First-principles data

## otherwise Cl-covered Si(001)-2×1, reaction GeH3Cl(g) → GeH3* + Cl* (dissociative adsorption) at the two atoms of one dimer (bare Si and bare Si), 2.36 nm² cell
rev-vdW-DF2//r²SCAN+rVV10 results
remark: r2SCAN+rVV10 missed its lab check on barriers
transition-state energy above the adsorbed reactants: 0.15 eV
ΔE‡ relative to separated reactants: -0.74 eV
activation energy of the backward reaction: 1.88 eV